Calculated properties

With r²SCAN+rVV10, we obtain for a 2-atom Mn cluster on β-Si3N4(10-10) with 4.5 NH2 and 4.5 NH per nm² (lowest total energy among the structures sampled, no cluster-surface reaction) (remark: this method missed its lab check) an energy released per atom when isolated adatoms aggregate into the cluster (positive if exothermic) of 0.34 eV, a detachment energy of one atom to an isolated adatom of 0.69 eV and a binding energy per atom relative to free atoms (positive = bound) of 1.00 eV.